Sr2Ni4GeP3 (space group P4mm) by r²SCAN -> E_f -0.78 eV atom⁻¹
C11H18CdO10 (space group P-1) by r2SCAN+rVV10 -> closest H–O contact distance 0.97 Å, closest H–C contact distance 1.08 Å, closest C–O contact distance 1.25 Å, minimum C–C interatomic distance 1.39 Å, closest Cd–O contact distance 2.25 Å
TiPO4 (space group Pnma) by r2SCAN+U -> mean Bader basin volume V_Bader of Ti 8.7 Å3, mean Bader basin volume V_Bader of P 2.7 Å3, mean Bader basin volume V_Bader of O 15.1 Å3
N2S3O2 (space group C2/c) by r2SCAN+rVV10 -> energy above hull (E_hull) 309 meV per atom, cohesive energy 3.66 eV atom⁻¹, volumetric mass density 2.23 g/cc
C8H18N2O4 (space group C2/m) by r2SCAN+rVV10 -> volumetric mass density 1.36 g/cc
NiRu3Rh2 (space group P-1) by r²SCAN -> mean Bader basin volume V_Bader of Ni 10.6 Å3, mean Bader basin volume V_Bader of Ru 13.5 Å3, mean Bader basin volume V_Bader of Rh 13.8 Å3
Ba4Fe3S6F4 (space group Pnma) by HSE -> calculated minimum vertical gap between the valence and conduction bands 2.13 eV
K3Pa2PuSe6 (space group C2/m) by r2SCAN+rVV10 -> K 3p orbital occupancy per atom 6.0, band center ε_3p − E_VBM of occupied K states -15.16 eV, Pa 6d orbital occupancy per atom 2.5, Pa 5f orbital occupancy per atom 1.8, band center ε_5f − E_VBM of occupied Pa states -1.03 eV, Pu 6d orbital occupancy per atom 1.9
Ti3Ni3Ge2Si (space group P-62m) by r²SCAN (remark: metallic, and in good metals electrons carry most of the heat) -> ratio of bulk modulus to shear modulus 1.89, vl 6.68 km s⁻¹, S-wave velocity VS 3.72 km s⁻¹, mean sound velocity vm 4.14 km s⁻¹, Debye temperature θD 519 K, minimum lattice contribution to the thermal conductivity 1.4 W/m-K
K2LuIO6 (space group Fm-3m) by r²SCAN -> energy above hull (E_hull) 0.0 meV per atom, cohesive energy 4.30 eV atom⁻¹, volumetric mass density 5.86 g/cc, SOC-corrected formation energy -1.858 eV atom⁻¹
UHSeS (space group R3m) by r2SCAN+rVV10 -> on-site magnetic moment m_U 0.95 Bohr magnetons, on-site magnetic moment m_Se -0.11 Bohr magnetons, on-site magnetic moment m_S -0.08 Bohr magnetons
Na2Cu(SeO4)2 (space group P-1) by r2SCAN+U -> asymptotic Curie temperature 3.3 K